First-principles data

Q: What does ωB97M-V//ωB97X-D3(BJ) give for gaseous AlMe2(Me-amd) (name: (N,N'-dimethylacetamidinato)dimethylaluminium) (remark: not checked against measurements)?
A: The IP_vert is 8.03 eV and the adiabatic ionisation energy is 7.70 eV.

Q: What does B2GP-PLYP-D3(BJ)//ωB97X-D3(BJ) give for gaseous ZnH(OEt) (name: ethoxohydridozinc) (remark: not checked against measurements)?
A: The IP_vert is 9.63 eV and the adiabatic ionisation energy is 9.25 eV.